DFT results

RuNi₄(010) surface in Immm, no. 71, 3.5-Å-thick slab by BEEF-vdW -> magnetic moment per atom 0.58 μB/atom
Fe₂Co₃Ni₄(100) surface in C2/m, no. 12, 10.0-Å-thick slab by DFT (PBEsol) -> magnetic moment per atom 1.45 μB/atom